Simulation summary

Task: estimate the HISS result for an O vacancy with added NH near the interface of amorphous La2O3 on amorphous SiO2 (at a depth of 1.8 Å in amorphous La2O3 from interface 1) (remark: one site in one model; the passivant doesn't stay bonded at the defect; its depth differs with its charge; not checked against measurements).
Answer: binding energy relative to an isolated NH radical (positive if bound) with the Fermi level at the conduction band minimum of amorphous La2O3 8.04 eV

Q: What does r2SCAN meta-GGA give for an O vacancy with added NH near the interface of SiO2 on the polar faces of 4H-SiC (model 3) (0.8 Å into the amorphous SiO2 from interface 1, the Si face, (0001), of 4H-SiC against SiO2) (remark: one site in one model; the carrier is trapped on other atoms nearby; the passivant doesn't stay bonded at the defect; its rebonding leaves an atom further out short of a bond; not checked against measurements)?
A: The binding energy (positive if bound) relative to a free NH radical, charge -1 before and after is 5.12 eV.